DFT results

| Crystal | Symmetry | Case | Functional | Result |
|---|---|---|---|---|
| Nb2C | P-3m1 | at a pressure of 12 GPa | DFT (PBE) | mean density of states in a window of roughly ±0.2 eV centred on EF 0.466 states/eV per atom; ⟨vF⟩ 3.071 10⁵ m/s; free-carrier plasma energy in the ab plane 3.302 eV; ρ0λ within the basal plane 18.48 10⁻¹⁶ Ω m² |
| diamond cubic Sn | - | - | AM05 | mean density of states in a window of roughly ±0.2 eV centred on EF 0.066 states/eV per atom |
| SrAu5 | P6/mmm | +1.5% uniaxial strain along [0001] | r2SCAN meta-GGA | mean density of states in a window of roughly ±0.2 eV centred on EF 0.297 states/eV per atom; elastic strain energy 1.736 meV per atom; applied uniaxial stress (σ > 0 for tension) 1.865 GPa |
| MnMoGe2 | P21 | - | WC | mean density of states in a window of roughly ±0.2 eV centred on EF 0.608 states/eV per atom; spin polarization ratio near the Fermi energy 1.91 %; largest local magnetic moment (spin contribution) 2.507 μB |